Computed values

r²SCAN run on cotunnite-type calcium hydride (Pnma, no. 62), temp. 600 K finished: median mean free path of heat carriers = 7.6 nm, κ-weighted median phonon speed = 3.3 km/s, τ_median of heat-conducting phonons = 2.4 ps
r2SCAN+rVV10 run on BiSbTe (Pnma, no. 62), temp. 600 K finished: median mean free path of heat carriers = 5.6 nm, κ-weighted median phonon speed = 1.2 km/s, τ_median of heat-conducting phonons = 5.3 ps
r2SCAN+rVV10 run on BaSeS2 (P-42_1m, no. 113), temp. 600 K finished: median mean free path of heat carriers = 14 nm, κ-weighted median phonon speed = 2.2 km/s, τ_median of heat-conducting phonons = 5.1 ps
r²SCAN run on β-sodium gallate, temp. 600 K finished: median mean free path of heat carriers = 22 nm, κ-weighted median phonon speed = 2.9 km/s, τ_median of heat-conducting phonons = 6.7 ps
r2SCAN+rVV10 run on Sc2S3 (scandium sesquisulfide) (P-3m1, no. 164), temp. 600 K finished: median mean free path of heat carriers = 16 nm, κ-weighted median phonon speed = 3.2 km/s, τ_median of heat-conducting phonons = 4.4 ps
r²SCAN run on AuBi2GdO6 (P2/m, no. 10), temp. 600 K finished: median mean free path of heat carriers = 16 nm, κ-weighted median phonon speed = 2.1 km/s, τ_median of heat-conducting phonons = 6.9 ps
r²SCAN run on CrSbS (P2_13, no. 198), temp. 300 K finished: median mean free path of heat carriers = 120 nm, κ-weighted median phonon speed = 2.7 km/s, τ_median of heat-conducting phonons = 40 ps
r²SCAN run on TmBi2O4Br (P4/mmm), at 300 K finished: median mean free path of heat carriers = 33 nm, κ-weighted median phonon speed = 2.1 km/s, τ_median of heat-conducting phonons = 16 ps
r2SCAN+rVV10 run on In5AgTe8 (P-42m, no. 111), temp. 600 K finished: median mean free path of heat carriers = 15 nm, κ-weighted median phonon speed = 1.2 km/s, τ_median of heat-conducting phonons = 11 ps
r2SCAN+rVV10 run on CuBiSrSe3 (P2_1/m, no. 11), temp. 300 K finished: median mean free path of heat carriers = 19 nm, κ-weighted median phonon speed = 1.7 km/s, τ_median of heat-conducting phonons = 10 ps
r²SCAN run on orthorhombic TcSrO3, temp. 600 K finished: median mean free path of heat carriers = 3.4 nm, κ-weighted median phonon speed = 3.3 km/s, τ_median of heat-conducting phonons = 1.6 ps
r2SCAN+U run on NiGaF6 (R-3), at 300 K finished: median mean free path of heat carriers = 23 nm, κ-weighted median phonon speed = 3.4 km/s, τ_median of heat-conducting phonons = 6.5 ps